Calculated properties

A neutral Y monovacancy (VY) in YIn2N3 [P-3m1] (24-atom host supercell, chemical potentials taken from the elemental phases) was studied in MACE-MPA-0 (machine-learned potential), where its energy of formation equals 6.4 eV.
A neutral Zn monovacancy (VZn) in ordered Cd0.5Zn0.5S0.5Se0.5 [Pmm2] (32-atom host supercell, chemical potentials taken from the elemental phases) was studied in PET-OMat-S (machine-learned potential), where its energy of formation equals 3.4 eV.
Within AM05, a neutral O interstitial in MgCdZn2O4 [Pm] (32-atom cell, from the pure elements) (remark: doubtful: it includes the strain energy of another functional's geometry) is found to have an energy of formation of 1.4 eV.
A neutral P monovacancy (VP) in ordered AlSb0.5P0.5 [P-4m2] (32-atom host supercell, chemical potentials taken from the elemental phases) was studied in revTPSS (remark: doubtful: it includes the strain energy of another functional's geometry), where its energy of formation equals 3.8 eV.